DFT (r2SCAN) predicts that Sn2Au3Co3 (space group R-3m) has a formation energy of 0.2 eV per atom. DFT (LDA) gives BAl7N8 (space group Cm) (remark: doubtful: it includes the strain energy of another functional's geometry) a formation energy of -1.7 eV per atom. DFT-PBE gives a free-standing 2D crystal of NbReS2Te2 (biaxial strain ε_∥ = +3.6%) (remark: doubtful) an ionization energy of 4.2 eV. PET-OMat-S (machine-learned potential) gives NaAsTe2 (space group P4/mbm) (at 1.5 GPa) a volume of 26 Å³ per atom. HSE06@PBE gives SrZrO3 (space group Pnma) a calculated band gap of 5.6 eV. DFT (r2SCAN) predicts that InScN2 (space group P-4m2) (+1% biaxial strain in the (001) plane) has a calculated smallest direct gap of 2.321 eV. DFT-PBE gives SnPbTe2 (space group Pmma) (remark: doubtful) a density of states within about 0.2 eV of the Fermi level of 0.090 states/eV per atom. DFT-PBEsol gives Pt2Co3Si10 (space group I4/mmm) a volume of 14 Å³ per atom.